Calculated properties

formula, space group, case, method, E_form [eV]
CdHg3ZnS5, Cm, "neutral Hg vacancy (site 3 of 3), 30-atom cell, from the pure elements", PET-MAD-S 1.6 (machine-learned potential), 2.5